Simulation summary

Crystal, System, Theory, Remark, Result
atomic H adsorbed on Si-terminated ZrSi2(021) (axes c < a < b), -, rev-vdW-DF2, this method missed its lab check, E_form (ref. H2(g)) -0.56 eV
interstitial fluorine in amorphous indium gallium zinc oxide (In:Ga:Zn = 1:3:2), "at a site where it rests at charge -1 as a fluoride ion, with F bonded to Ga at 2.01 Å, Zn at 2.10 Å, Fermi level at the conduction band minimum, against ½F2", HSE06 (relaxed in HSE06), a learned potential made the glass; not checked against measurements; one site in one model, ΔEf (charge -1) -3.12 eV